formula & symmetry & system & method & remark & result \\
\hline
Ba3CaIr2O9 & C2/c & - & DFT-r2SCAN & without LO-TO splitting & top optical phonon 781 cm⁻¹ \\
Ti7WN8 & Fm-3m & - & DFT-r2SCAN & has imaginary modes; without LO-TO splitting & top optical phonon 605 cm⁻¹ \\
Zn$_{2}$NI & Pnma & electrons in the conduction band & r²SCAN+SOC & - & Seebeck coefficient at 600 K (doping 1e+18 per cm³) -379 μV/K; Seebeck coefficient at 600 K (doping 1e+19 per cm³) -191 μV/K; Seebeck coefficient at 600 K (doping 1e+20 per cm³) -61 μV/K \\
Sr4GeTe5 & I4 & - & r²SCAN+rVV10 and r²SCAN & signs depend on the cell's orientation & piezoelectric strain coefficient (d14) 15.6 pC/N; piezoelectric strain coefficient (d15) -52.8 pC/N; piezoelectric strain coefficient (d31) -1.1 pC/N; piezoelectric strain coefficient (d33) -0.7 pC/N \\